Simulation summary

1. Cs₂PtClF₅ (I4mm, no. 107): LDA (remark: doubtful: the cell and its end members may not have kept one structure) mixing energy relative to Cs₂PtF₆ and Cs₂PtCl₆ in the Fm-3m structure 17.89 meV atom⁻¹